monoclinic MgZn₃O₄ (#8), [010]–[100] shear strain: +3.6% by r2SCAN meta-GGA => average nearest-neighbor distance ⟨dNN⟩ 1.967 Å, minimum first-shell distance around Zn 1.970 Å, d_max from Zn to its first coordination shell 1.995 Å
tetragonal AlNbO₄ (#119), constrained to the TiNbO₄ lattice by DFT (PBEsol) => average nearest-neighbor distance ⟨dNN⟩ 1.961 Å, average Al-site bond length (6 nearest neighbors) 1.973 Å
Sr2ZrPbO6 (Amm2), on the lattice of Sr2ZrTiO6 by DFT (PBEsol) => average nearest-neighbor distance ⟨dNN⟩ 2.140 Å, average Pb-site bond length (4 nearest neighbors) 2.034 Å
AlB3N2P2 (P3m1), +2.4% biaxial strain in the (0001) plane, other dimensions held by r²SCAN+D3(BJ) => average nearest-neighbor distance ⟨dNN⟩ 1.861 Å, minimum first-shell distance around P 2.012 Å, d_max from P to its first coordination shell 2.039 Å
orthorhombic Sn₃SiGe₂ (#44), +2% (001) biaxial strain, out-of-plane dimension fixed by DFT (PBEsol) => average nearest-neighbor distance ⟨dNN⟩ 2.622 Å, minimum first-shell distance around Si 2.532 Å, d_max from Si to its first coordination shell 2.637 Å
cubic WO₃, ε_biax = +1.6% in the (110) plane by DFT-LDA (remark: doubtful) => average nearest-neighbor distance ⟨dNN⟩ 1.892 Å, minimum first-shell distance around W 1.885 Å, d_max from W to its first coordination shell 1.912 Å
rhombohedral AgAuAl (#160), constrained to the AgCuAl lattice by DFT (PBE) => average nearest-neighbor distance ⟨dNN⟩ 2.625 Å, average Au-site bond length (12 nearest neighbors) 2.805 Å
orthorhombic ZrTiGe₂ (#38), +1.5% strain along [100], no Poisson relaxation by DFT (PBE) => average nearest-neighbor distance ⟨dNN⟩ 2.688 Å, minimum first-shell distance around Ge 2.652 Å, d_max from Ge to its first coordination shell 3.262 Å
MgZnSSe (P3m1), +3% biaxial strain in the (0001) plane, other dimensions held by DFT (PBE) => average nearest-neighbor distance ⟨dNN⟩ 2.500 Å, minimum first-shell distance around S 2.498 Å, d_max from S to its first coordination shell 2.498 Å
orthorhombic HfZr₂TiN₄ (#25), +2% strain along [100], no Poisson relaxation by DFT (PBE) => average nearest-neighbor distance ⟨dNN⟩ 2.231 Å, minimum first-shell distance around Ti 2.200 Å, d_max from Ti to its first coordination shell 2.245 Å
trigonal Ga₃As₂Sb (#156), constrained to the In₃As₂Sb lattice by DFT (PBEsol) => average nearest-neighbor distance ⟨dNN⟩ 2.643 Å, average Ga-site bond length (4 nearest neighbors) 2.694 Å
monoclinic WZrTe₄ (#11), constrained to the WMoTe₄ lattice by PBE+D3(BJ) => average nearest-neighbor distance ⟨dNN⟩ 2.774 Å, average Zr-site bond length (8 nearest neighbors) 3.002 Å
tetragonal NaMnAs (#129), constrained to the NaMnP lattice by DFT (PBE) => average nearest-neighbor distance ⟨dNN⟩ 2.553 Å, average As-site bond length (4 nearest neighbors) 2.400 Å
monoclinic Sn₅SSe₂Te₂ (#8), constrained to the Ge₅SSe₂Te₂ lattice by DFT (PBEsol) => average nearest-neighbor distance ⟨dNN⟩ 2.825 Å, average distance from the Sn site to its first coordination shell 2.857 Å
TiSn2S3Se3 (P3m1), -2.25% biaxial strain in the (0001) plane, other dimensions held by PBE+D3(BJ) => average nearest-neighbor distance ⟨dNN⟩ 2.556 Å, minimum first-shell distance around Sn 2.560 Å, d_max from Sn to its first coordination shell 2.658 Å
orthorhombic Sb₄P₃As (#38), constrained to the In₄P₃As lattice by DFT-LDA => average nearest-neighbor distance ⟨dNN⟩ 2.576 Å, average Sb-site bond length (4 nearest neighbors) 2.712 Å
bcc Ta, +2.4% strain along [110], no Poisson relaxation by r2SCAN meta-GGA => average nearest-neighbor distance ⟨dNN⟩ 2.865 Å, minimum first-shell distance around Ta 2.865 Å, d_max from Ta to its first coordination shell 2.911 Å
chalcopyrite ZnSiAs₂ (#122), -3% (100) biaxial strain, out-of-plane dimension fixed by DFT (PBEsol) => average nearest-neighbor distance ⟨dNN⟩ 2.339 Å, minimum first-shell distance around Si 2.322 Å, d_max from Si to its first coordination shell 2.326 Å
cubic LaAlO3 (Pm-3m), +2% biaxial strain in the (001) plane, other dimensions held by DFT (PBE) => average nearest-neighbor distance ⟨dNN⟩ 2.085 Å, minimum first-shell distance around Al 1.906 Å, d_max from Al to its first coordination shell 1.944 Å
tetragonal CdZn₄Se₅ (#119), [110]–[001] shear strain: +0.75% by DFT (PBE) => average nearest-neighbor distance ⟨dNN⟩ 2.506 Å, minimum first-shell distance around Cd 2.658 Å, d_max from Cd to its first coordination shell 2.661 Å
monoclinic WO₂ (#14), constrained to the ZrO₂ lattice by r2SCAN meta-GGA => average nearest-neighbor distance ⟨dNN⟩ 2.082 Å, average W-site bond length (7 nearest neighbors) 2.156 Å
rutile-type CoF₂, -4.5% (001) biaxial strain, out-of-plane dimension fixed by DFT (PBEsol) => average nearest-neighbor distance ⟨dNN⟩ 1.916 Å, minimum first-shell distance around F 1.916 Å, d_max from F to its first coordination shell 2.002 Å
cubic SnGe (#216), [110]–[001] shear strain: +2.25% by DFT (PBE) => average nearest-neighbor distance ⟨dNN⟩ 2.678 Å, minimum first-shell distance around Ge 2.678 Å, d_max from Ge to its first coordination shell 2.697 Å
2H-GaS, +3% (0001) biaxial strain, out-of-plane dimension fixed by PBE+D3(BJ) => average nearest-neighbor distance ⟨dNN⟩ 2.375 Å, minimum first-shell distance around S 2.375 Å, d_max from S to its first coordination shell 2.375 Å
BaCaHfZrO6 (Pmmm), on the lattice of BaSrHfZrO6 by DFT (PBEsol) => average nearest-neighbor distance ⟨dNN⟩ 2.236 Å, average Ca-site bond length (12 nearest neighbors) 2.913 Å
trigonal PtSeTe (#156), -3.6% (10-10) biaxial strain, out-of-plane dimension fixed by rev-vdW-DF2 => average nearest-neighbor distance ⟨dNN⟩ 2.587 Å, minimum first-shell distance around Se 2.562 Å, d_max from Se to its first coordination shell 2.586 Å
trigonal NbMoCN (#156), +3% strain along [1-100], no Poisson relaxation by DFT (PBEsol) => average nearest-neighbor distance ⟨dNN⟩ 2.205 Å, minimum first-shell distance around Nb 2.227 Å, d_max from Nb to its first coordination shell 2.267 Å
AlB2-type TaB₂ (#191), [11-20]–[1-100] shear strain: +1.12% by DFT (PBE) => average nearest-neighbor distance ⟨dNN⟩ 2.000 Å, minimum first-shell distance around Ta 2.438 Å, d_max from Ta to its first coordination shell 2.450 Å
rhombohedral TaWCN (#160), constrained to the TaNbCN lattice by DFT (PBEsol) => average nearest-neighbor distance ⟨dNN⟩ 2.143 Å, average W-site bond length (6 nearest neighbors) 2.235 Å
rhombohedral TiWNbC₂ (#160), constrained to the TiWMoC₂ lattice by r2SCAN meta-GGA => average nearest-neighbor distance ⟨dNN⟩ 2.118 Å, average Nb-site bond length (6 nearest neighbors) 2.211 Å
cubic Na₃SbS₄, +2% strain along [111], no Poisson relaxation by DFT (PBEsol) => average nearest-neighbor distance ⟨dNN⟩ 2.565 Å, minimum first-shell distance around Na 2.910 Å, d_max from Na to its first coordination shell 2.971 Å
TiVGeSi3 (C2), +1.6% uniaxial strain along [001], other dimensions held by DFT (PBE) => average nearest-neighbor distance ⟨dNN⟩ 2.551 Å, minimum first-shell distance around Ti 2.562 Å, d_max from Ti to its first coordination shell 2.812 Å